Simulation summary

InSbSTe₂ (R3m, #160), Bi dopant on a Te site (Bi_Te) (6-fold site), 1 in 14; MACE-MPA-0 (machine-learned potential) (remark: doubtful: it includes the strain energy of another functional's geometry); substitution energy E_sub: 0.98 eV
NbW₂MoS₈ (P3m1, #156), In dopant on a W site (In_W) (site 1 of 2), 1 in 6; vdW-DF-C09 (remark: doubtful: it includes the strain energy of another functional's geometry); substitution energy E_sub: 4.67 eV
FeOCl (P2/c), Sn substituting for Fe, 1 in 12; DFT-r2SCAN (remark: doubtful: it includes the strain energy of another functional's geometry); substitution energy E_sub: -0.04 eV
CoCr₂O₄ (I4₁/amd, #141), In dopant on a Co site (In_Co), 1 in 4; DFT-r2SCAN; substitution energy E_sub: 0.79 eV
HfNi₂Si₂ (I4/mmm, #139), Co dopant on a Ni site (Co_Ni), 1 in 10; DFT-PBEsol; substitution energy E_sub: 0.13 eV
ZnAl₂ (P3̄m1, #164), Mg dopant on a Zn site (Mg_Zn), under -3% of biaxial strain in the (0001) plane ({111} on the underlying cubic axes), 1 in 9; PET-OMat-S (machine-learned potential); substitution energy E_sub: 0.01 eV
GeSi₅C₆ (P3m1, #156), B dopant on a C site (B_C) (site 6 of 6), 1 in 24; DFT-PBE; substitution energy E_sub: 1.59 eV
AlB₄N₄P (R3m, #160), Si dopant on a B site (Si_B) (site 4 of 4), 1 in 16; DFT (LDA) (remark: doubtful: it includes the strain energy of another functional's geometry); substitution energy E_sub: 4.22 eV
InAlPSb (R3m, #160), Ge dopant on a P site (Ge_P), 1 in 7; WC (remark: doubtful: it includes the strain energy of another functional's geometry); substitution energy E_sub: 1.24 eV
BaSi6N8O (Cm), Al substituting for Si (next to 3 N and 1 O), 1 in 12; DFT-r2SCAN; substitution energy E_sub: 1.59 eV
Hf₂ZrTiN₄ (I4/mmm, #139), O dopant on a N site (O_N) (next to 2 Hf, 2 Ti and 2 Zr), 1 in 16; DFT-PBE (remark: doubtful: it includes the strain energy of another functional's geometry); substitution energy E_sub: -1.43 eV
Cd₂HgZnTe₄ (I4̄, #82), Bi dopant on a Hg site (Bi_Hg), 1 in 4; DFT-PBE (remark: doubtful); substitution energy E_sub: 1.20 eV